Simulation summary

According to HSE06+BSE, SrLi<sub>2</sub>Br<sub>4</sub> (C2/m) has a binding energy E<sub>bind</sub> of the lowest momentum-direct exciton of 0.677 eV, a first bright exciton energy E<sub>X</sub> of 5.142 eV and a BSE refractive index at 589 nm of 1.852.
According to HSE06, AlGaAsSb (R3m) has a theoretical minimum direct energy gap of 0.481 eV.